First-principles data

1. β-Si$_{3}$N$_{4}$(10$\bar{1}$0) with 4.5 NH$_{2}$/nm² and 4.5 NH/nm², band of the wag of NH2 bonded to Hf and Si (mixed with the twist of NH2 bonded to Hf and Si; one mode per cell) at the reacting site after the step N-H* + HfCl4 → N-HfCl3* + HCl, supercell cross-section 1.3 nm²: r2SCAN+rVV10 (remark: the product may have lower forms) proportion of the band due to the named motion 57 %
2. α-cristobalite SiO$_{2}$(101) surface with 4.9 single silanol groups per nm², band of the torsion of OH bonded to Si (one mode per cell) at the reacting site after the step Hf-O-H* + AlMe3 → Hf-O-AlMe2* + CH4 (earlier: HfCl4 binds at O-H and loses Cl as HCl, then H2O replaces the grafted group's Cl with OH, releasing HCl (three times)), supercell cross-section 1.6 nm²: r2SCAN+rVV10 (remark: the product may have lower forms) proportion of the band due to the named motion 58 %